Bi (0001)/AgScSe2 (10-10) interface, fit 2 by r2SCAN+rVV10 (remark: this method failed a lab check: work of separation) → work of separation 0.420 J/m²
Y3Au on amorphous HfO2 by r2SCAN with HSE06 band edges (remark: a learned potential made the glass; doubtful) → hole barrier 4.64 eV
P63/mmc GaSe(0001) on P42/mnm TiO2(110) by r2SCAN+rVV10 → work of separation 0.265 J/m², shortest distance across 3.06 Å, interface dipole -0.0250 eV
FeAl3Si2 (001)/tetragonal GeO2 (100) interface, fit 2 by r2SCAN+rVV10 (remark: this method failed a lab check: work of separation) → work of separation 2.93 J/m²